Crystal & Space group & Case & Method & Result \\
\hline
HfNaS$_2$ & R$\bar{3}$m, no. 166 & - & r2SCAN+SOC & density of states within about 0.2 eV of the Fermi level 0.344 states/eV per atom; mean Fermi velocity 5.900 10⁵ m/s \\
titanium aluminide (TiAl) & Pmma, no. 51 & - & vdW-DF-C09 & density of states within about 0.2 eV of the Fermi level 1.015 states/eV per atom; mean Fermi velocity 2.216 10⁵ m/s \\
InNb$_5$ & P4/mmm, no. 123 & - & r2SCAN+SOC & density of states within about 0.2 eV of the Fermi level 0.750 states/eV per atom \\
NiTeZn & F$\bar{4}$3m, no. 216 & - & WC & density of states within about 0.2 eV of the Fermi level 0.296 states/eV per atom; mean Fermi velocity 5.469 10⁵ m/s \\
Rh$_2$TaTi$_5$ & P$\bar{4}$m2, no. 115 & - & GGA-PBEsol & density of states within about 0.2 eV of the Fermi level 1.305 states/eV per atom \\
Al$_2$CuHf$_2$Pd & C2/m, no. 12 & - & HSE & density of states within about 0.2 eV of the Fermi level 0.713 states/eV per atom \\
CSi$_7$Sn$_2$ & R3m, no. 160 & (0001) in-plane biaxial strain of +0.75% & OFR2 & density of states within about 0.2 eV of the Fermi level 0.083 states/eV per atom \\
BaSc2O2 & I4/mmm & - & r2SCAN-L & density of states within about 0.2 eV of the Fermi level 0.432 states/eV per atom \\